Calculated properties

At the HSE06 (relaxed in HSE06) level, an O vacancy in amorphous In-Zn oxide (In:Zn = 1:5) (mean over sites) (remark: a learned potential made the glass; probably too shallow; leaves out levels buried in the valence band, so may be too shallow; some of its traps are shallow in r2SCAN, and may ionise in a larger cell) shows a filled Kohn-Sham defect level relative to the conduction band minimum (charge 0) of -0.97 eV.
At the r²SCAN level, H_O (one H on an O site) in amorphous In-Ga-Zn oxide with In:Ga:Zn = 1:1:4 (mean value over the sites) (remark: a learned potential made the glass; not checked against measurements; leaves out levels buried in the valence band, so may be too shallow; some of its traps are shallow in r2SCAN, and may ionise in a larger cell) shows a filled Kohn-Sham defect level relative to the conduction band minimum (charge -1) of -0.12 eV.
According to DD-PBE0, H_O (one H on an O site) in amorphous In-Ga-Zn oxide with In:Ga:Zn = 2:1:2 (mean value over the sites) (remark: a learned potential made the glass; not checked against measurements; leaves out levels buried in the valence band, so may be too shallow; some of its traps are shallow in r2SCAN, and may ionise in a larger cell) has a filled Kohn-Sham defect level relative to the conduction band minimum (charge -1) of -1.54 eV.
At the HSE06 (relaxed in HSE06) level, hydrogen interstitial in a-In₂O₃ (mean value over the sites) (remark: a learned potential made the glass; not checked against measurements; leaves out levels buried in the valence band, so may be too shallow; some of its traps are shallow in r2SCAN, and may ionise in a larger cell) shows a filled Kohn-Sham defect level relative to the conduction band minimum (charge -1, as a hydroxyl beside two trapped electrons) of -0.66 eV.